DFT results

We ran GGA-PBEsol on ordered Na$_{0.75}$Li$_{0.25}$S [C222] and found that its theoretical band gap is 1.5 eV.
We ran r2SCAN+SOC on the (010) surface of IrCu [C2/m] (8.0 Å film) and found that its density of states within about 0.2 eV of the Fermi level is 0.945 states/eV per atom.
We ran r²SCAN on Cl substituting for N (Cl$_{N}$) in B1 aluminium nitride (6.25% Cl substitution) (remark: doubtful: the moment doesn't fit the electron count, so bands are partly filled on this k-mesh) and found that its net spin moment of the cell is 1.188 μB and its largest spin moment on one atom is 0.170 μB.
When the (010) surface of Ag2TeS3 [Cc] (17.0 Å film) is calculated with vdW-DF2, the theoretical smallest direct gap is 1.663 eV.